* OSG (SiCOH) with a Si-CH2-Si to Si-O-Si ratio of 1:3 (Si32C16O48H32 cell), reaction Si-C + NH3 → Si-NH2 + H-C of one molecule with one Si-C bond, one bond chosen for a low TS, 1.88 Å long, coordination 1 O + 3 C at the attacked Si and 2 H + 2 Si at the leaving C, angles to the bond at that C 103°, 112°, 120°: r2SCAN on r2SCAN+rVV10 geometries (remark: the same calculation in r2SCAN+rVV10 missed its lab check on reaction energies; the glass is a bond-switching model) energy of the product minus that of the free molecule plus the empty glass -0.20 eV
* bare WC(0001), ending in W, reaction MoOCl4 → MoOCl3* + Cl*, 0.88 nm² supercell: optB88-vdW//r2SCAN+rVV10 (remark: not checked against measurements) reaction energy with the products still adsorbed, referenced to the separated reactants -5.93 eV
* H-transfer step H2O(ad) + hfac(ad) → OH(ad) + hfacH(ad) on the (211) facet of Rh, Hhfac: hexafluoroacetylacetone (enol), hfac: hexafluoroacetylacetonate: r2SCAN+rVV10//rev-vdW-DF2 (remark: not checked against measurements; the slab's lower magnetic state isn't used) energy of reaction with all species adsorbed separately -0.32 eV
* SiO2 (amorphous, dried, strained exposed Si, 1.4 free OH/nm²), reaction [C6H6N]* + Ru(tmm)(CO)3 → [C6H6N]Ru(tmm)(CO)2* + CO (Ru(tmm)(CO)3 = tricarbonyl(trimethylenemethane)ruthenium) at a full inhibitor layer of aniline (bound by aniline → C6H6N* + H*; 1.4 per nm²), 1.45 nm² supercell: rev-vdW-DF2//r2SCAN+rVV10 (remark: not checked against measurements; one patch of a glass that a learned potential made; the slab has a lower form) reaction energy with the products still adsorbed, referenced to the separated reactants 0.91 eV, reaction energy from the separated reactants to the separated products 1.11 eV